Simulation summary

- reorganized amorphous Al₂O₃ surface with fluorine after HF adsorption to a coverage of 1.8 nm⁻², 1.11 nm^2 surface supercell: RPBE//r2SCAN+rVV10 (remark: a rebuilt layer, which a real surface needn't reach; one patch of a glass that a learned potential made) vacuum-level shift ΔE_vac from the unmodified surface, with the slab-interior potential as reference -0.33 eV
- fluorinated MgO(111) surface (13.1 bridging F/nm²) after substitution of 3.3 O/nm² with 2 F per O, 0.92 nm^2 surface supercell: HSE06//r2SCAN+rVV10 (remark: a rebuilt layer, which a real surface needn't reach) vacuum-level shift ΔE_vac from the unmodified surface, with the slab-interior potential as reference -0.18 eV
- hydroxylated bixbyite Y₂O₃(111) surface bearing 3.1 bridging OH/nm², after 0.5 OH/nm² were substituted by Cl, 1.94 nm^2 surface supercell: RPBE//r2SCAN+rVV10 vacuum-level shift ΔE_vac from the unmodified surface, with the slab-interior potential as reference 0.33 eV
- fluorinated wurtzite ZnO(0001), with 5.6 bridging F per nm², after replacing 1.8 O per nm² by 2 F each, 1.08 nm² cell: RPBE//r2SCAN+rVV10 (remark: a rebuilt layer, which a real surface needn't reach; the polar slab has an unscreened field) vacuum-level shift ΔE_vac from the unmodified surface, with the slab-interior potential as reference 0.32 eV
- Si0.5Ge0.5(100)-(2×1), with one H on each dimer atom, after replacing 4.9 H per nm² by F, 1.23 nm² cell: RPBE//r2SCAN+rVV10 (remark: a rebuilt layer, which a real surface needn't reach; one random arrangement of the alloy; r2SCAN+rVV10 missed its lab check on level shifts) vacuum-level shift ΔE_vac from the unmodified surface, with the slab-interior potential as reference 0.78 eV
- initially bare anatase TiO2(101), after replacing 1.7 O per nm² by S, 1.16 nm^2 surface supercell: HSE06//r2SCAN+rVV10 vacuum-level shift ΔE_vac from the unmodified surface, with the slab-interior potential as reference 0.35 eV
- S-substituted monoclinic HfO₂(-111) (6.9 O/nm² replaced, initially bare surface), 1.31 nm^2 surface supercell: r2SCAN+rVV10 (remark: a rebuilt layer, which a real surface needn't reach) vacuum-level shift ΔE_vac from the unmodified surface, with the slab-interior potential as reference 1.00 eV
- initially bare Ge(100), with buckled dimers (p(2×2)), after adsorbing 1.6 F per nm², 1.28 nm² cell: rev-vdW-DF2//r2SCAN+rVV10 (remark: r2SCAN+rVV10 missed its lab check on level shifts) vacuum-level shift ΔE_vac from the unmodified surface, with the slab-interior potential as reference 0.57 eV
- rearranged form of fluorinated β-Ga2O3(010), with terminal F and bridging F, after replacing 1.5 O per nm² by 2 F each, 1.37 nm^2 surface supercell: r2SCAN+rVV10 vacuum-level shift ΔE_vac from the unmodified surface, with the slab-interior potential as reference -0.26 eV
- HCl/hydroxylated m-ZrO₂(-111), θ(HCl) = 6.0 nm⁻², bridging OH before adsorption 4.5 nm⁻², 1.33 nm^2 surface supercell: HSE06//r2SCAN+rVV10 (remark: a rebuilt layer, which a real surface needn't reach) vacuum-level shift ΔE_vac from the unmodified surface, with the slab-interior potential as reference 1.73 eV
- initially unpassivated, dimerized silicon (100) in the buckled p(2×2) structure, after taking up 0.8 HBr per nm² by adsorption, 1.18 nm^2 surface supercell: rev-vdW-DF2//r2SCAN+rVV10 (remark: r2SCAN+rVV10 missed its lab check on level shifts) vacuum-level shift ΔE_vac from the unmodified surface, with the slab-interior potential as reference 0.08 eV
- amorphous InGaZnO₄ with 1.7 HBr nm⁻² adsorbed on the clean surface, 1.16 nm^2 surface supercell: r2SCAN+rVV10 (remark: a rebuilt layer, which a real surface needn't reach; one patch of a glass that a learned potential made) vacuum-level shift ΔE_vac from the unmodified surface, with the slab-interior potential as reference 0.14 eV
- a-SiO₂ with surface OH (rearranged structure) after OH → Cl exchange at 4.1 sites/nm², 1.45 nm^2 surface supercell: HSE06//r2SCAN+rVV10 (remark: a rebuilt layer, which a real surface needn't reach; one patch of a glass that a learned potential made) vacuum-level shift ΔE_vac from the unmodified surface, with the slab-interior potential as reference 0.64 eV
- initially bare β-Si3N4(10-10), after replacing 4.5 N per nm² by 3 F each, 1.32 nm² cell: RPBE//r2SCAN+rVV10 (remark: a rebuilt layer, which a real surface needn't reach) vacuum-level shift ΔE_vac from the unmodified surface, with the slab-interior potential as reference 0.78 eV
- 4H-SiC(0001), with one H on each top Si atom, after replacing 6.1 H per nm² by F, 0.98 nm² cell: HSE06//r2SCAN+rVV10 (remark: on the hexagonally stacked one of this polytype's two terraces; r2SCAN+rVV10 missed its lab check on level shifts) vacuum-level shift ΔE_vac from the unmodified surface, with the slab-interior potential as reference 1.23 eV
- initially bare bixbyite In2O3(111), after replacing 3.4 O per nm² by S, 1.78 nm^2 surface supercell: HSE06//r2SCAN+rVV10 vacuum-level shift ΔE_vac from the unmodified surface, with the slab-interior potential as reference 0.67 eV